* isolated titanium adatom on an unsupported 2H-WS₂ monolayer: rev-vdW-DF2 (remark: the same atoms are lower as another defect; not checked against measurements) formation energy when neutral (from hcp Ti) 3.18 eV
* free-standing monolayer h-BN hosting Al at one B site beside one missing N atom: DFT-HSE06 (remark: a lower bound, as the guest's own compounds aren't counted; not checked against measurements) formation energy when neutral (B-rich, with Al from fcc Al) 4.91 eV, formation energy when neutral (N-rich, with Al from fcc Al) 4.91 eV
* free-standing 2H-MoS₂ monolayer with Sc at the Mo site: rev-vdW-DF2 (remark: not checked against measurements) formation energy when neutral (from hcp Sc and bcc Mo) 0.53 eV
* As-for-S substitution in a freestanding 1T-phase SnS₂ monolayer: DFT-HSE06 (remark: not checked against measurements) formation energy when neutral (from solid As and α-S) 2.24 eV
* F adatom on freestanding monolayer 1T-HfS₂: r²SCAN+rVV10 (remark: depends on the cell's size; not checked against measurements) formation energy when neutral (from F2 gas) -1.63 eV
* free-standing 2H-MoTe₂ monolayer with Pd at the Te site: r²SCAN+rVV10 (remark: not checked against measurements) formation energy when neutral (from fcc Pd and solid Te) 2.26 eV
* Re on W's site beside O on Se's site in free-standing monolayer 2H-WSe2: rev-vdW-DF2 (remark: not checked against measurements) formation energy when neutral (from hcp Re, O2 gas, bcc W and solid Se) -0.11 eV
* Sn on Se's site in free-standing monolayer 1T-PtSe2: DFT-HSE06 (remark: a hybrid suits the metal reservoir poorly; a lower bound, as the guest's own compounds aren't counted; not checked against measurements) formation energy when neutral (Pt-rich, with Sn from α-Sn) 0.84 eV, formation energy when neutral (Se-rich, with Sn from α-Sn) 1.62 eV
* NO on Se's site in free-standing monolayer 2H-MoSe2: r²SCAN+rVV10 (remark: the same atoms are lower as another defect; a lower bound, as the guest's own compounds aren't counted; not checked against measurements) formation energy when neutral (Mo-rich, with N from N2 gas and O from O2 gas) -0.04 eV, formation energy when neutral (Se-rich, with N from N2 gas and O from O2 gas) 0.99 eV
* Cu_In defect in a free-standing InSe monolayer: rev-vdW-DF2 (remark: a lower bound, as the guest's own compounds aren't counted; not checked against measurements) formation energy when neutral (In-rich, with Cu from fcc Cu) 1.57 eV, formation energy when neutral (Se-rich, with Cu from fcc Cu) 0.68 eV